formula & symmetry & system & theory & result \\
\hline
Mo & Im-3m & (111) surface, 5.4 Å film & BLYP & density of states within about 0.2 eV of the Fermi level 1.380 states/eV per atom \\
yttrium tetraboride(100) surface & P4/mbm & 14.0 Å film & LDA & density of states within about 0.2 eV of the Fermi level 0.212 states/eV per atom \\
Zr3Ru3VSi2 & P-62m & (10-10) surface, 17.2 Å film & r2SCAN & density of states within about 0.2 eV of the Fermi level 0.699 states/eV per atom \\
PbSiSn$_{2}$(010) surface & P2$_{1}$/m & 8.9 Å film & PBEsol & density of states within about 0.2 eV of the Fermi level 0.358 states/eV per atom \\
B27 titanium monosilicide(010) surface & - & 7.3 Å film & PBE & density of states within about 0.2 eV of the Fermi level 0.698 states/eV per atom \\
Cl$_{4}$CuFe & C2/m & - & rev-vdW-DF2 & density of states within about 0.2 eV of the Fermi level 0.608 states/eV per atom; spin polarisation near the Fermi level -94.69 %; largest spin moment on one atom 3.663 μB \\
Heusler InMnNi$_{2}$(110) surface & - & 4.3 Å film & PBEsol & density of states within about 0.2 eV of the Fermi level 0.672 states/eV per atom; spin polarisation near the Fermi level -12.79 %; largest spin moment on one atom 3.948 μB \\
PtPd3Ni2Si3 & Amm2 & (010) surface, 15.8 Å film & PBEsol & density of states within about 0.2 eV of the Fermi level 0.288 states/eV per atom \\